Nb<sub>2</sub>Ru<sub>5</sub> in R-3m | PET-OMAD-S (machine-learned potential) | second-order elastic constant C<sub>44</sub>: 39.53 GPa | ν<sub>VRH</sub>: 0.372 | longitudinal wave velocity of the polycrystalline aggregate: 5.619 km s⁻¹ | isotropic aggregate V<sub>S</sub>: 2.538 km s⁻¹ | Θ<sub>D</sub> (elastic): 349.3 K
B<sub>2</sub>O<sub>6</sub>PbZr in R-3 | MACE-MPA-0 (machine-learned potential) | second-order elastic constant C<sub>44</sub>: 34.49 GPa | ν<sub>VRH</sub>: 0.316 | longitudinal wave velocity of the polycrystalline aggregate: 5.440 km s⁻¹ | isotropic aggregate V<sub>S</sub>: 2.824 km s⁻¹ | Θ<sub>D</sub> (elastic): 401.8 K
LaCsSe2 in R-3m | PET-OMat-S (machine-learned potential) | second-order elastic constant C<sub>44</sub>: 17.38 GPa | ν<sub>VRH</sub>: 0.254 | longitudinal wave velocity of the polycrystalline aggregate: 3.351 km s⁻¹ | isotropic aggregate V<sub>S</sub>: 1.924 km s⁻¹ | Θ<sub>D</sub> (elastic): 191.2 K
Ni<sub>3</sub>Ti<sub>5</sub> in P4/mmm | MEAM (force field) | second-order elastic constant C<sub>44</sub>: 80.56 GPa | ν<sub>VRH</sub>: 0.307 | longitudinal wave velocity of the polycrystalline aggregate: 5.854 km s⁻¹ | isotropic aggregate V<sub>S</sub>: 3.090 km s⁻¹ | Θ<sub>D</sub> (elastic): 424.9 K
AuEu<sub>6</sub>Pt<sub>2</sub> in P-31m | PET-OMat-S (machine-learned potential) | second-order elastic constant C<sub>44</sub>: 17.85 GPa | ν<sub>VRH</sub>: 0.302 | longitudinal wave velocity of the polycrystalline aggregate: 2.501 km s⁻¹ | isotropic aggregate V<sub>S</sub>: 1.332 km s⁻¹ | Θ<sub>D</sub> (elastic): 134.5 K
LiBa2PtO6 in P4/mmm | SevenNet-0 (machine-learned potential) | second-order elastic constant C<sub>44</sub>: 26.79 GPa | ν<sub>VRH</sub>: 0.367 | longitudinal wave velocity of the polycrystalline aggregate: 4.382 km s⁻¹ | isotropic aggregate V<sub>S</sub>: 2.009 km s⁻¹ | Θ<sub>D</sub> (elastic): 280.8 K
CCsN in R3m | PET-OMat-S (machine-learned potential) | second-order elastic constant C<sub>44</sub>: 16.89 GPa | ν<sub>VRH</sub>: 0.188 | longitudinal wave velocity of the polycrystalline aggregate: 3.014 km s⁻¹ | isotropic aggregate V<sub>S</sub>: 1.869 km s⁻¹ | Θ<sub>D</sub> (elastic): 205.6 K
AgTlO2 in R-3m | SevenNet-l3i5 (machine-learned potential) | second-order elastic constant C<sub>44</sub>: 8.32 GPa | ν<sub>VRH</sub>: 0.403
MoTa<sub>7</sub> in R-3m | EAM (force field) | second-order elastic constant C<sub>44</sub>: 66.47 GPa | ν<sub>VRH</sub>: 0.336 | longitudinal wave velocity of the polycrystalline aggregate: 4.312 km s⁻¹ | isotropic aggregate V<sub>S</sub>: 2.142 km s⁻¹ | Θ<sub>D</sub> (elastic): 274.8 K
Sc4MgZnGa2 in P4/mmm | SevenNet-0 (machine-learned potential) | second-order elastic constant C<sub>44</sub>: 25.17 GPa | ν<sub>VRH</sub>: 0.409 | longitudinal wave velocity of the polycrystalline aggregate: 4.622 km s⁻¹ | isotropic aggregate V<sub>S</sub>: 1.812 km s⁻¹ | Θ<sub>D</sub> (elastic): 225.7 K
MgGeN2 in R-3m | SevenNet-0 (machine-learned potential) | second-order elastic constant C<sub>44</sub>: 75.55 GPa | ν<sub>VRH</sub>: 0.285 | longitudinal wave velocity of the polycrystalline aggregate: 7.711 km s⁻¹ | isotropic aggregate V<sub>S</sub>: 4.231 km s⁻¹ | Θ<sub>D</sub> (elastic): 654.7 K
NiTi<sub>4</sub> in I4/m | SevenNet-0 (machine-learned potential) | second-order elastic constant C<sub>44</sub>: 31.57 GPa | ν<sub>VRH</sub>: 0.413 | longitudinal wave velocity of the polycrystalline aggregate: 5.340 km s⁻¹ | isotropic aggregate V<sub>S</sub>: 2.052 km s⁻¹ | Θ<sub>D</sub> (elastic): 278.4 K